DFT results

| compound | symmetry | system | theory | remark | result |
|---|---|---|---|---|---|
| solid Re(C5H5)(CO)3 | - | molecular crystal, space group P21/c, 4 formula units per primitive cell, hypothetical packing copied from the Mn analogue | r2SCAN+rVV10//rev-vdW-DF2 | the same calculation in rev-vdW-DF2 missed its lab check on differences between like compounds; melting and decomposition are ignored; a very soft mode may overstate the entropy and pressure | log10 vapour pressure (Pa) at 25 °C -1.1; log10 vapour pressure (Pa) at 75 °C 1.2; log10 vapour pressure (Pa) at 125 °C 3.0; temperature for a sublimation pressure of 1 Torr 372 K |
| m-hafnium oxide | - | Sc dopant on a Hf site (Sc_Hf), charge -1, atom: Hf with 7 O at 2.02 to 2.27 Å, 3.3 Å from the defect | r2SCAN ΔSCF | such values missed their lab check, which had only other elements; the frozen core may make Hf's shifts 10 to 20% too large | EB(Hf 4f) − EB(Hf 4f, perfect crystal) -0.28 eV; initial-state component of the hafnium 4f XPS chemical shift, referenced to the defect-free host -0.28 eV; final-state term of the Hf 4f CLS (referenced to the defect-free bulk) 0.00 eV |
| thermal ALD of Ni2Si on Ni-terminated δ-Ni2Si(100) (axes b < a < c) from NiCp(NO), then Si2H6 | - | doses: 10 Pa for 2 s then 100 Pa for 10 s, with 5 s purges | a mean-field microkinetic model on optB88-vdW//rev-vdW-DF2 (worse than guessing on published processes) | this model missed its lab check; the precursor already loosens a ligand as it lands; the model has no sink for the precursor's carbon, so any that stays limits growth; saturation is unsure, as dense layers rebuild the surface; no growth of Ni2Si, with solid SiC favoured; that may be false, as this functional puts deposition too far uphill | net Ni growth per cycle at 200 °C 0.00 atoms/nm²; net Si growth per cycle at 200 °C 0.00 atoms/nm²; net Ni growth per cycle at 300 °C 0.00 atoms/nm²; net Si growth per cycle at 300 °C 0.00 atoms/nm²; net Ni growth per cycle at 400 °C 0.00 atoms/nm²; net Si growth per cycle at 400 °C 0.00 atoms/nm² |
| reaction Hf(N(CH3)2)(NH)* → Hf(N(CH3)2)N* + H* on Hf/N-terminated HfN(100) | - | - | rev-vdW-DF2 | this method puts whole depositions too far uphill; the program warned about an electronic state | ΔrE for separately adsorbed species 0.49 eV |
| regular Si–Si pair bond in the near-interface region of SiO2 on Si(001) | - | 0.2 Å into the amorphous SiO2 from interface 2, total charge 0, reaction: Si-Si + H2 → Si-H + H-Si | DFT (r2SCAN) | one path at one site in one model; not checked against measurements | EIS relative to neutral site + H2(g) 0.34 eV; ΔEFS vs. neutral site + H2(g) 0.62 eV |
| gaseous Zr(NEt2)2 | - | name: bis(diethylamido)zirconium | B2GP-PLYP-D3(BJ)//ωB97X-D3(BJ) | not checked against measurements; a ground state's spin is unsure | AIE (cation rearranges) 4.88 eV |
| CH3NC(CH3)NCH* dissociation to CH3NC(CH3)N* + CH* on RuAl(100)-Al | - | - | r2SCAN+rVV10//rev-vdW-DF2 | not checked against measurements; the program warned about an electronic state | ΔrE for separately adsorbed species -0.15 eV |
| MeSH adsorbed on bare Ru(0001) | - | coverage 0.99 per nm², intact | r2SCAN+rVV10 | this method missed its lab check; at best metastable, as a reacted form is lower in r2SCAN+rVV10 | electronic adsorption energy ΔE_ads, exothermic negative -1.80 eV |
| the reaction Al(C2H5)* → Al* + C2H5* on Al-terminated γ-TiAl(110) | - | - | harmonic transition-state theory on rev-vdW-DF2 | this method missed its lab check on barriers | log10 of the rate constant of the forward reaction in s⁻¹ at 200 °C 0.3; log10 of the rate constant of the forward reaction in s⁻¹ at 300 °C 2.4; log10 of the rate constant of the forward reaction in s⁻¹ at 400 °C 3.9; base-10 logarithm of the per-site reverse rate constant in s⁻¹ at 300 °C and unit coverages 11.4 |
| gas-phase reaction Al(CH3CH(CH3)O)(N(CH3)2)2 → Al(CH3CH(CH3)O)(N(CH3)2) + N(CH3)2 | - | - | r2SCAN+rVV10//PBE0-D3(BJ) | not checked against measurements | molar enthalpy of reaction at 298 K 349.7 kJ/mol |
| gas-phase dissociative electron attachment e⁻ + Sn(NEtMe)2 → Sn(NEtMe) + NEtMe⁻ | - | - | r2SCAN-D4//ωB97X-D3(BJ) | not checked against measurements | reaction threshold energy from thermochemistry at 0 K 1.85 eV |
| cleavage of fluorine from surface-bound MoF4, with MoF3 and F both staying adsorbed, on tetragonal MoSi2(112) terminated by silicon | - | - | RPBE//rev-vdW-DF2 | the saddle is mainly another motion than the bond's breaking | ETS − EIS, with the adsorbed reactant as initial state 0.24 eV |
| otherwise pristine GaAs(001)-(2×4)β2 | - | reaction Cl* → Cl(g) (desorption of a radical) at a surface Ga atom at the trench's edge, a neighbouring As bears nothing, 2.55 nm² cell | HSE06-D3(BJ)//r2SCAN+rVV10 | not checked against measurements; a carrier lies partly on the slab's underside; its electronic state is in doubt | energy change on desorption 2.69 eV |
| Al8Mo3 | C2/m, monoclinic | vacancy-mediated Al self-diffusion jump, 2.71 Å jump with fractional vector 0.26, 0, -0.08, from the 4i Al site whose nearest neighbor is Al at 2.68 Å to an equivalent one, cell with β = 101° | RPBE + a wind-force scattering model | the same calculation in r2SCAN missed its lab check; the scattering model may not suit this case; may be far off, as the crystal has few carriers; its sign is often wrong in transition metals | K (= Z*w·ρ, j ∥ jump direction, negative along the electron flow) 4406 μΩ·cm |
| the reaction NbCl5* + SiCl3* → NbCl4* + SiCl4* on Si-terminated NbSi2(10-12) | - | - | optB88-vdW//rev-vdW-DF2 | this method puts whole depositions too far uphill | ΔrE for separately adsorbed species 0.46 eV |
| amorphous SiO2 with 4.1 Si-CH3 per nm² | - | reaction Mo(CO)6 → Mo(CO)5* + CO, 1.45 nm² cell, gas at 10 Pa | transition-state theory on optB88-vdW//r2SCAN+rVV10 | not checked against measurements; may include the release of crowding strain; one patch of a glass that a learned potential made; the slab may have a lower form | log10 k_des (k_des in s⁻¹) for the gaseous product at 250 °C 12.2 |